crystal, space group, case, theory, remark, "shift of the defect formation energy on -1.5% hydrostatic volume change, q = +1, Fermi level pinned at the valence band maximum [meV]", "shift of the defect formation energy on +1.5% hydrostatic volume change, q = +1, Fermi level pinned at the valence band maximum [meV]", "formation enthalpy change of the defect in charge state +1 with -2% equibiaxial strain in the (001) plane, Fermi energy at the valence-band edge [meV]", "formation enthalpy change of the defect in charge state +1 with +2% equibiaxial strain in the (001) plane, Fermi energy at the valence-band edge [meV]", "strain-induced shift in formation energy for charge state q = +1 with EF at the valence band maximum, uniaxial stress along [100], ε = -1% [meV]", "strain-induced shift in formation energy for charge state q = +1 with EF at the valence band maximum, uniaxial stress along [100], ε = +1% [meV]"
monoclinic zirconium(IV) oxide, P21/c, "H_i–Nb_Zr center, in its lowest form at each charge", DFT-HSE06, the supercell may bias an open shell's anisotropy; not checked against measurements, -41, 14, -40, -10, -28, 20